Within RPBE//rev-vdW-DF2, the loss of one H atom from adsorbed CH3N(CH2)CH3 to the Al/Ru-terminated RuAl(110) surface, leaving CH3N(CH)CH3* and H* (remark: not checked against measurements) is found to have a reaction energy (each species adsorbed separately) of -0.29 eV. the reaction Ir(cod)(Cp)* → Ir(cyclo[CCHCHCHCH])(cod)* + H* on Ir(100) (cod: 1,5-cyclooctadiene) was studied in rev-vdW-DF2 (remark: this method puts whole depositions too far uphill; an adsorbate's ring lies on the surface, and has nearly left its metal), where its reaction energy (each species adsorbed separately) equals -3.67 eV. Within rev-vdW-DF2, the reaction CCHCHCHCO* → CCHCHCHC* + O* on Pt(111) (remark: not checked against measurements) is found to have a reaction energy (each species adsorbed separately) of 0.60 eV. Within rev-vdW-DF2, the reaction acac* → CH3C(CH)O* + CH3CO* on Co/Si-terminated CoSi2(110) (acac: acetylacetonate) (remark: not checked against measurements) is found to have a reaction energy (each species adsorbed separately) of -0.03 eV. The ligand transfer F* + TiCl4 → Cl* + TiFCl3, which hands Cl to a top Hf atom (originally bonded to 5 F and 3 O) on fluorinated (-111) facet of m-HfO2 carrying 18.3 F per square nanometre (1.31 nm² cell) was studied in ωB97M-V//r²SCAN+rVV10 (remark: not checked against measurements; the ligand ends on another atom; the starting site has a lower form; the surface is metastable, as it has a lower form), where its reaction energy (from the most strongly bound state found to the separated products) equals 1.33 eV. Si(CH3)2(N(C(CH3)(NCH3))(CH3))* → Me-amd* + Si(CH3)2* on Co(0001) (Me-amd: N,N'-dimethylacetamidinate) was studied in r²SCAN+rVV10//rev-vdW-DF2 (remark: not checked against measurements), where its reaction energy (each species adsorbed separately) equals 0.04 eV. the reaction Al(CH3CH(CH2)CH3)I2* → Al(CH3CH(CH2)CH3)I* + I* on Al/Cu-terminated η2-CuAl(001) (axes b < c < a) was studied in rev-vdW-DF2 (remark: this method puts whole depositions too far uphill), where its reaction energy (each species adsorbed separately) equals 0.20 eV. Within RPBE//rev-vdW-DF2, the reaction Ti(N(CH3)2)2Cl2* + Si* → Ti(N(CH3)2)2Cl* + SiCl* on Si-terminated C49-TiSi2(021) (axes a < c < b) (remark: this method puts whole depositions too far uphill) is found to have a reaction energy (each species adsorbed separately) of -0.39 eV. Within r²SCAN+rVV10//rev-vdW-DF2, cleavage of hydrogen from surface-bound CH3C, with CH2C and H both staying adsorbed, on NiAl(100) terminated by aluminum (remark: not checked against measurements) is found to have a reaction energy (each species adsorbed separately) of -0.07 eV. SiBrCH3* → SiCH3* + Br* on W(110) was studied in optB88-vdW//rev-vdW-DF2 (remark: not checked against measurements), where its reaction energy (each species adsorbed separately) equals -4.02 eV. The etch step SF4(g) → F (on 3 La) + SF3 (on 2 La and 1 O), with the surface's La-O formed (SF4 breaking its S-F bond) on adsorbate-free hexagonal La2O3(0001) (1.20 nm² cell) was studied in rev-vdW-DF2//r²SCAN+rVV10 (remark: not checked against measurements), where its reaction energy (from the separated reactants to the product) equals -1.64 eV. Within rev-vdW-DF2, the reaction cyclo[C(CH3)(O)CHCHCHCH]* + O* → cyclo[C(CH3)(O)CHCCHCH]* + OH* on Rh(100) (remark: not checked against measurements) is found to have a reaction energy (each species adsorbed separately) of 0.42 eV. Within rev-vdW-DF2//r²SCAN+rVV10, the reaction AlHMe2 → AlMe2* + H* (dissociative adsorption) on clean Ru(0001) (1.01 nm² cell) (remark: not checked against measurements) is found to have a reaction energy (from the separated reactants to the product, at the best site found) of -2.84 eV. Within r²SCAN+rVV10//rev-vdW-DF2, SiH3CH3* decomposition to SiH2CH3* + H* over Ni/Si-terminated NiSi(111) with 2.6 atoms/nm² of predeposited silicon (1.16 nm² cell) (remark: not checked against measurements) is found to have a reaction energy (each species adsorbed separately) of -0.92 eV. The reaction PH2C(CH3)3(g) → PHC(CH3)3* + H* (dissociative adsorption) at facing atoms of two dimer rows (bare Si and bare Si) on clean silicon (001) surface with a 2×1 reconstruction (2.36 nm² cell) was studied in RPBE//r²SCAN+rVV10 (remark: not checked against measurements; a state with two lone dangling bonds may have a lower, spin-polarized form), where its reaction energy (from the separated reactants to the product) equals -1.09 eV. Within r²SCAN+rVV10//rev-vdW-DF2, the loss of one F atom from adsorbed Hf(NH2)F3 to the Hf/N-terminated HfN(100) surface, leaving Hf(NH2)F2* and F* (remark: this method puts whole depositions too far uphill) is found to have a reaction energy (each species adsorbed separately) of 0.47 eV. Within optB88-vdW//rev-vdW-DF2, cyclo[CH2CH2CH2CHCH]* → cyclo[CH2CH2CHCHCH]* + H* on the Al-terminated D0_23-ZrAl3(110) surface (remark: not checked against measurements) is found to have a reaction energy (each species adsorbed separately) of 0.19 eV. Within RPBE//rev-vdW-DF2, cleavage of iodine from surface-bound CH3I, with CH3 and I both staying adsorbed, on Mo5Si3(110) terminated by silicon (remark: not checked against measurements) is found to have a reaction energy (each species adsorbed separately) of -1.46 eV. Within HSE06-D3(BJ)//r²SCAN+rVV10, the reaction O-W(NtBu)2(NMe2)* + H → O-W(NtBu)2(NMeCH2)* + H2 (hydrogen abstraction by a radical; following O-H* + W(NtBu)2(NMe2)2 → O-W(NtBu)2(NMe2)* + HNMe2; the grafted W is bonded to one O of the surface) on α-cristobalite SiO2(101) with 4.9 single silanols per nm² (1.63 nm² cell) (remark: not checked against measurements) is found to have a reaction energy (from the separated reactants to the separated products) of -0.46 eV, a reaction energy (from the separated reactants to the adsorbed products, before desorption) of -0.53 eV and a desorption energy of the gaseous product of 0.07 eV. Within PBE0-D3(BJ) on r²SCAN+rVV10 geometries, the reaction As-Se + HCl → As-Cl + H-Se of one molecule with one As-Se bond in amorphous As2Se3 (lowest found in a search over such bonds) (remark: the same calculation in r2SCAN+rVV10 missed its lab check on reaction energies; a learned potential made the glass) is found to have a reaction energy (from the free gas and the empty glass, negative if favourable) of -0.31 eV. Within RPBE//r²SCAN+rVV10, the etch step (*N)2SiF2 + HF(g) + H2O(g) → (*N)SiF3 + *NH + H2O(g) (HF breaking the Si-N back bond, with H2O as the proton's relay; once the site has reacted with 1 HF) on a-Si3N4 surface model with 4.3 NH2 sites and 4.3 NH sites per nm² (at the Si that starts bonded to F at 1.59, F at 1.60, N at 1.71 and N at 1.73 Å, whose 1.71 Å bond breaks, 1.16 nm² cell) (remark: not checked against measurements; its edge-sharing tetrahedra may be unusually reactive; one patch of a glass that a learned potential made; one site of one small amorphous model; the surface is metastable, as it has a lower form) is found to have a reaction energy (from the separated reactants to the separated products) of -0.49 eV and a reaction energy (from the separated reactants to the adsorbed products, before desorption) of -0.58 eV. Within RPBE//rev-vdW-DF2, HCHO* → CH2* + O* on Mo(110) precovered with 1.8 CH2CHCHCH2/nm² (1.12 nm² cell) (remark: not checked against measurements; the layer has a lower arrangement that the search missed) is found to have a reaction energy (each species adsorbed separately) of -1.49 eV. The reaction O-H* + Zr(NEtMe)4 → O-Zr(NEtMe)3* + HNEtMe (first ligand exchange) on amorphous InGaZnO4 with 6.9 OH per nm² (1.16 nm² cell) was studied in RPBE//r²SCAN+rVV10 (remark: not checked against measurements; one patch of a glass that a learned potential made), where its reaction energy (from the separated reactants to the separated products, at the best site found) equals -0.45 eV. SiBr2Cl(ads) → SiBrCl(ads) + Br(ads) on tetragonal MoSi2(110) (Mo/Si termination) was studied in RPBE//rev-vdW-DF2 (remark: not checked against measurements), where its reaction energy (each species adsorbed separately) equals -0.18 eV.